Au4GaSnSb2 (space group I4/mmm), (100) surface, 8.4 Å film; DFT (LDA); work function: 4.75 eV